First-principles data

RPBE//r2SCAN+rVV10 run on InF3(01-12), ligand transfer F* + SiHCl(CH3)2 → Cl* + SiHF(CH3)2, which hands Cl to a top In atom (originally bonded to 6 F), 1.17 nm² cell (remark: not checked against measurements) finished: energy of the most strongly bound state found (relative to the separated reactants) = -0.26 eV, reaction energy (from the most strongly bound state found to the separated products) = -0.28 eV
rev-vdW-DF2//r2SCAN+rVV10 run on LaF3(0001) facet, ligand transfer F* + MoO2Cl2 → Cl* + MoO2FCl, which hands Cl to a top La atom (originally bonded to 9 F), 1.33 nm² surface cell (remark: not checked against measurements) finished: energy of the most strongly bound state found (relative to the separated reactants) = -1.18 eV
RPBE//r2SCAN+rVV10 run on HfF4(100) facet, ligand transfer F* + SiCl2(CH3)2 → Cl* + SiFCl(CH3)2, which hands Cl to a top Hf atom (originally bonded to 6 F), 1.52 nm² surface cell (remark: not checked against measurements) finished: energy of the most strongly bound state found (relative to the separated reactants) = 0.07 eV, reaction energy (from the most strongly bound state found to the separated products) = -0.13 eV
ωB97M-V//r2SCAN+rVV10 run on ZnF2(110) facet, ligand transfer F* + GaCl3 → Cl* + GaFCl2, which hands Cl to a top Zn atom (originally bonded to 5 F), 1.65 nm² surface cell (remark: not checked against measurements) finished: energy of the most strongly bound state found (relative to the separated reactants) = -2.31 eV, reaction energy (from the most strongly bound state found to the separated products) = 2.38 eV
r2SCAN+rVV10 run on a-AlF3, ligand transfer F* + Sn(acac)2 → acac* + SnF(acac), which hands acac to a top Al atom (originally bonded to 5 F), 1.39 nm² surface cell (remark: not checked against measurements; one site of one small amorphous model) finished: energy of the most strongly bound state found (relative to the separated reactants) = -3.02 eV, reaction energy (from the most strongly bound state found to the separated products) = 2.40 eV
RPBE//r2SCAN+rVV10 run on fluorinated monoclinic ZrO2(-111), with 18.0 F per nm², ligand transfer F* + Sn(acac)2 → acac* + SnF(acac), which hands acac to a top Zr atom (originally bonded to 5 F and 3 O), 1.33 nm² cell (remark: not checked against measurements; the starting site has a lower form; the surface is metastable, as it has a lower form) finished: energy of the most strongly bound state found (relative to the separated reactants) = 0.33 eV, reaction energy (from the most strongly bound state found to the separated products) = -0.13 eV
HSE06-D3(BJ)//r2SCAN+rVV10 run on MgF2(110), ligand transfer F* + SiCl2(CH3)2 → Cl* + SiFCl(CH3)2, which hands Cl to a top Mg atom (originally bonded to 5 F), 1.58 nm² cell (remark: not checked against measurements) finished: energy of the most strongly bound state found (relative to the separated reactants) = -1.55 eV
rev-vdW-DF2//r2SCAN+rVV10 run on HfO2(-111) (monoclinic, fluorinated surface, 18.3 F/nm²), ligand transfer F* + AlCl(CH3)2 → Cl* + AlF(CH3)2, which hands Cl to a top Hf atom (originally bonded to 5 F and 3 O; already with 1 Cl in place of as many F), 1.31 nm² surface cell (remark: not checked against measurements; the starting surface has a lower form; the surface is metastable, as it has a lower form) finished: energy of the most strongly bound state found (relative to the separated reactants) = -1.57 eV
rev-vdW-DF2//r2SCAN+rVV10 run on fivefold site of GaF3(01-12), ligand transfer F* + AlCl(CH3)2 → CH3* + AlFCl(CH3), which hands CH3 to a top Ga atom (originally bonded to 5 F), 2.01 nm² surface cell (remark: not checked against measurements) finished: energy of the most strongly bound state found (relative to the separated reactants) = -2.92 eV, reaction energy (from the most strongly bound state found to the separated products) = 2.37 eV
RPBE//r2SCAN+rVV10 run on fluorinated α-Al2O3(0001) with 10.2×10¹⁴ F/cm², ligand transfer F* + BCl3 → Cl* + BFCl2, which hands Cl to a top Al atom (originally bonded to 2 O and 2 F), 1.37 nm² surface cell (remark: not checked against measurements; the starting site has a lower form) finished: energy of the most strongly bound state found (relative to the separated reactants) = 0.08 eV, reaction energy (from the most strongly bound state found to the separated products) = -0.36 eV
rev-vdW-DF2//r2SCAN+rVV10 run on ScF3(100) at its sixfold site, ligand transfer F* + Hacac → acac* + HF, which hands acac to a top Sc atom (originally bonded to 6 F), 1.62 nm² cell (remark: not checked against measurements) finished: energy of the most strongly bound state found (relative to the separated reactants) = -1.87 eV, reaction energy (from the most strongly bound state found to the separated products) = 1.16 eV
ωB97M-V//r2SCAN+rVV10 run on fluorine-passivated β-Ga2O3(010) with 11.6 fluorine atoms per nm², ligand transfer F* + AlCl(CH3)2 → CH3* + AlFCl(CH3), which hands CH3 to a top Ga atom (originally bonded to 3 F and 2 O; already with 1 CH3 in place of as many F), 1.37 nm² surface cell (remark: not checked against measurements; the surface is metastable, as it has a lower form) finished: energy of the most strongly bound state found (relative to the separated reactants) = -3.50 eV
HSE06-D3(BJ)//r2SCAN+rVV10 run on fluorinated anatase TiO2(101), with 10.3 F per nm², ligand transfer F* + AlCl(CH3)2 → CH3* + AlFCl(CH3), which hands CH3 to a top Ti atom (originally bonded to 4 O and 2 F), 1.16 nm² surface cell (remark: not checked against measurements) finished: energy of the most strongly bound state found (relative to the separated reactants) = -1.09 eV, reaction energy (from the most strongly bound state found to the separated products) = 0.97 eV
HSE06-D3(BJ)//r2SCAN+rVV10 run on GaN(0001), with three F for every four top Ga atoms, ligand transfer F* + Si(CH3)4 → CH3* + SiF(CH3)3, which hands CH3 to a top Ga atom (originally bonded to 3 N and 3 F), 1.40 nm² cell (remark: not checked against measurements; the polar slab has an unscreened field) finished: energy of the most strongly bound state found (relative to the separated reactants) = -2.36 eV
RPBE//r2SCAN+rVV10 run on CaF2(111) facet, ligand transfer F* + BCl3 → Cl* + BFCl2, which hands Cl to a top Ca atom (originally bonded to 7 F), 1.52 nm² surface cell (remark: not checked against measurements) finished: energy of the most strongly bound state found (relative to the separated reactants) = -0.71 eV, reaction energy (from the most strongly bound state found to the separated products) = 0.18 eV
HSE06-D3(BJ)//r2SCAN+rVV10 run on β-ZrF4(100) slab, ligand transfer F* + In(CH3)3 → CH3* + InF(CH3)2, which hands CH3 to a top Zr atom (originally bonded to 6 F), 1.54 nm² surface cell (remark: not checked against measurements) finished: energy of the most strongly bound state found (relative to the separated reactants) = -1.37 eV, reaction energy (from the most strongly bound state found to the separated products) = 2.41 eV